Simulation summary

Cs3GaF6 (space group I4/mmm); SevenNet-l3i5+D3(BJ) (machine-learned potential); lowest optical phonon at the zone centre (negative if imaginary): -109.1 cm⁻¹
GaBP2 (space group P3m1), -0.8% biaxial strain parallel to (11-20); GGA-PBEsol; volume: 15.5 Å³/atom
Ca2IrPdZn (space group Imm2); r²SCAN; density of states within about 0.2 eV of the Fermi level: 0.342 states/eV per atom
Zn2Ge2AsP2Sb (space group P1); GGA-PBEsol; volume: 22.3 Å³/atom
CsRb3P2F10 (space group Pmm2); PET-MAD-S 1.6 (machine-learned potential); energy of formation: -2.70 eV/atom
Nb3VO6 (space group P6322); r²SCAN; volume: 11.6 Å³/atom
PbVO2H (space group P4/mmm); GGA-PBEsol; net moment: 0.00 μB/atom
Sc5InN6 (space group P2/m); PET-MAD-S 1.6 (machine-learned potential); bulk modulus: 192 GPa
Ga3AlBSb5 (space group R3m); r²SCAN; density of states within about 0.2 eV of the Fermi level: 0.030 states/eV per atom; shear modulus (Hill average): 36.65 GPa; Young's modulus (Hill average): 91.03 GPa; elastic constant C11: 107.9 GPa; elastic constant C12: 34.47 GPa; elastic constant C13: 28.61 GPa
C6H4ClNO2 (space group P-1), at 4.5 GPa; r2SCAN+rVV10; hole mass (harmonic mean over directions): 2.365 m_e
NiAg2Cu2Ir2 (space group P1), ordering with Cm symmetry, 82% of pairs unlike; HSE12s; density of states within about 0.4 eV of the Fermi level: 0.564 states/eV per atom
CrMn2AuN (space group P4/mmm); GGA-PBEsol (remark: doubtful); density of states within about 0.2 eV of the Fermi level: 1.011 states/eV per atom